adsorbate-free amorphous Al2O3, MoF6 adsorbed, 1.11 nm² cell by transition-state theory on optB88-vdW//r2SCAN+rVV10 (remark: not checked against measurements; one patch of a glass that a learned potential made; the adsorbed molecule has a nearly broken bond) -> Arrhenius activation energy E_a,des for desorption of the intact molecule, T = 250 °C 2.20 eV, log10 of the rate coefficient for molecular desorption in s⁻¹ at 150 °C -8.3, log10 of the rate coefficient for molecular desorption in s⁻¹ at 250 °C -3.3, log10 of the rate coefficient for molecular desorption in s⁻¹ at 350 °C 0.1, log10 of the rate coefficient for molecular desorption in s⁻¹ at 450 °C 2.5